Computed values

formula	case	method	normal kinetic energy of the O atom at 70.94 fs [eV]	normal kinetic energy of the O atom at 87.39 fs [eV]	normal kinetic energy of the O atom at 104.11 fs [eV]
chlorinated monoclinic HfO₂(1̄11) (2.3 terminal Cl nm⁻², 6.9 bridging Cl nm⁻²)	recoil ejection of O from the surface, single trajectory, 11.75 eV given to the O 2.20 Å lower than the top atom of the slab (3 O-Hf bonds to the surface), directed 25° off the outward normal along a random unobstructed azimuth, 1.31 nm² lateral cell, 0 K	r2SCAN molecular dynamics	0.86	0.82	0.80